## rhombohedral antimony telluride (space group R-3m, No. 166), substitutional niobium on the antimony site
r²SCAN+rVV10 with HSE06 band edges results
remark: an unsure finite-size correction; a charge may not be stable; this method missed its lab check on levels
zero-phonon transition energy for electron capture by the q = +1 defect: 0.27 eV
relaxation energy for electron capture in charge state +1: 0.07 eV
PL band width W(300 K) for electron capture by the +1 state: 0.14 eV

## ceria (CeO$_2$), substitutional nickel on the cerium site
DD-RSH-CAM results
remark: this method missed its lab check on levels
zero-phonon transition energy for electron capture by the q = +1 defect: 3.11 eV
relaxation energy for electron capture in charge state +1: 1.45 eV
average phonon energy for electron capture in charge state +1: 91 meV
lower limit on the Huang–Rhys factor for electron capture by a center of charge +1: 16.0
classical nonradiative multiphonon (NMP) barrier for electron capture in charge state +1: 0.47 eV
luminescence band maximum for radiative capture of an electron by the defect with charge +1: 1.66 eV

## GaAl3P4 (space group P-43m), Ni on Ga's site, an ordered alloy
DD-RSH-CAM results
remark: this method missed its lab check on levels
zero-phonon transition energy for electron capture by the q = 0 defect: 2.10 eV
relaxation energy for electron capture in charge state 0: 0.18 eV
average phonon energy for electron capture in charge state 0: 43 meV
lower limit on the Huang–Rhys factor for electron capture by a center of charge 0: 4.1
classical nonradiative multiphonon (NMP) barrier for electron capture in charge state 0: 5.29 eV
luminescence band maximum for radiative capture of an electron by the defect with charge 0: 1.92 eV

## ZnMgO$_2$ (space group Pmc2$_1$, No. 26), substitutional copper on the zinc site, alloy with an ordered atomic arrangement
r²SCAN with HSE06 band edges results
remark: this method missed its lab check on levels
zero-phonon transition energy for electron capture by the q = +1 defect: 2.66 eV
relaxation energy for electron capture in charge state +1: 0.65 eV
average phonon energy for electron capture in charge state +1: 68 meV
lower limit on the Huang–Rhys factor for electron capture by a center of charge +1: 9.5
classical nonradiative multiphonon (NMP) barrier for electron capture in charge state +1: 1.57 eV
PL band width W(300 K) for electron capture by the +1 state: 0.53 eV

## arsenic triselenide (space group C2/m, No. 12), interstitial palladium
r²SCAN+rVV10 with HSE06 band edges results
remark: a lower state may be missing; this method missed its lab check on levels
zero-phonon transition energy for electron capture by the q = +2 defect: 0.79 eV
relaxation energy for electron capture in charge state +2: 0.13 eV
average phonon energy for electron capture in charge state +2: 17 meV
lower limit on the Huang–Rhys factor for electron capture by a center of charge +2: 7.7
classical nonradiative multiphonon (NMP) barrier for electron capture in charge state +2: 0.87 eV
PL band width W(300 K) for electron capture by the +2 state: 0.19 eV

## Zn2SnO4 (space group P4122), Be on Zn's site, on the 4a site with 6 O neighbours at a mean 2.13 Å
HSE06 results
remark: a charge may not be stable
zero-phonon transition energy for electron capture by the q = +1 defect: 2.87 eV
relaxation energy for electron capture in charge state +1: 1.21 eV
average phonon energy for electron capture in charge state +1: 49 meV
lower limit on the Huang–Rhys factor for electron capture by a center of charge +1: 24.5
classical nonradiative multiphonon (NMP) barrier for electron capture in charge state +1: 0.57 eV
luminescence band maximum for radiative capture of an electron by the defect with charge +1: 1.66 eV

## cristobalite-like germanium diselenide (space group I-42d, No. 122), substitutional rhenium on the germanium site
r²SCAN+rVV10 with HSE06 band edges results
zero-phonon transition energy for electron capture by the q = +1 defect: 1.50 eV
relaxation energy for electron capture in charge state +1: 0.19 eV
average phonon energy for electron capture in charge state +1: 23 meV
lower limit on the Huang–Rhys factor for electron capture by a center of charge +1: 8.3
classical nonradiative multiphonon (NMP) barrier for electron capture in charge state +1: 2.27 eV
PL band width W(300 K) for electron capture by the +1 state: 0.24 eV

## Al$_2$SbAs (space group P-4m2, No. 115), substitutional chromium on the aluminum site, alloy with an ordered atomic arrangement
DD-RSH-CAM results
remark: this method missed its lab check on levels
zero-phonon line (ZPL) for hole capture at q = -1: 0.74 eV
relaxation energy E$_{rel}$ (hole capture, initial charge -1): 0.19 eV
mean phonon energy ħω for hole capture at q = -1: 29 meV
Huang–Rhys factor S (lower bound, hole capture, q = -1): 6.7
classical activation barrier to radiationless hole capture at a centre of charge -1: 0.39 eV
luminescence band maximum for radiative capture of a hole by the defect with charge -1: 0.54 eV

## hafnon (hafnium silicate), substitutional lead on the hafnium site
r²SCAN with HSE06 band edges results
remark: may be too deep; a charge may not be stable
zero-phonon line (ZPL) for hole capture at q = -2: 3.70 eV
relaxation energy E$_{rel}$ (hole capture, initial charge -2): 0.96 eV
mean phonon energy ħω for hole capture at q = -2: 79 meV
Huang–Rhys factor S (lower bound, hole capture, q = -2): 12.2
classical activation barrier to radiationless hole capture at a centre of charge -2: 1.94 eV
emission FWHM at 300 K for hole capture in charge state -2: 0.68 eV

## Dy2O3 (space group Ia-3), Nb on Dy's site, on the 8a site with 6 O neighbours at a mean 2.28 Å
DD-RSH-CAM results
zero-phonon line (ZPL) for hole capture at q = +1: 4.42 eV
relaxation energy E$_{rel}$ (hole capture, initial charge +1): 1.18 eV
mean phonon energy ħω for hole capture at q = +1: 73 meV
Huang–Rhys factor S (lower bound, hole capture, q = +1): 16.1
classical activation barrier to radiationless hole capture at a centre of charge +1: 2.23 eV
luminescence band maximum for radiative capture of a hole by the defect with charge +1: 3.24 eV

## Al4Sb3As (space group P-43m), W on Al's site, an ordered alloy
r²SCAN+rVV10 with HSE06 band edges results
zero-phonon line (ZPL) for hole capture at q = 0: 0.80 eV
relaxation energy E$_{rel}$ (hole capture, initial charge 0): 0.19 eV
mean phonon energy ħω for hole capture at q = 0: 21 meV
Huang–Rhys factor S (lower bound, hole capture, q = 0): 9.3
classical activation barrier to radiationless hole capture at a centre of charge 0: 0.47 eV
emission FWHM at 300 K for hole capture in charge state 0: 0.24 eV

## zinc-blende cadmium telluride, substitutional zirconium on the cadmium site
DD-RSH-CAM results
zero-phonon transition energy for electron capture by the q = +2 defect: 1.01 eV
relaxation energy for electron capture in charge state +2: 0.22 eV
average phonon energy for electron capture in charge state +2: 17 meV
lower limit on the Huang–Rhys factor for electron capture by a center of charge +2: 12.7
classical nonradiative multiphonon (NMP) barrier for electron capture in charge state +2: 0.73 eV
luminescence band maximum for radiative capture of an electron by the defect with charge +2: 0.80 eV